Cd5S3Se3Zn (P3m1), -0.75% biaxial strain in the (10-10) plane
functional: r2SCAN meta-GGA
mh* (harmonic average over directions): 0.343 mₑ
strain energy: 0.884 meV atom⁻¹
mean in-plane normal stress in the tension-positive convention: -0.609 GPa